Computed values

* V_O–H complex near the a-Al₂O₃/a-SiO₂ interface, at a depth of 2.1 Å in amorphous Al₂O₃ from interface 1: HSE06 (remark: one site in one model; shallow levels aren't counted; the passivant doesn't stay bonded at the defect; the defect moves or rebonds away from this site; includes a wider rearrangement of the stack; its depth differs with its charge) equilibrium trap charge state with EF at Ev of a-Al₂O₃ 3 e, stable defect charge for the Fermi level at the bottom of the conduction band of amorphous Al₂O₃ -1 e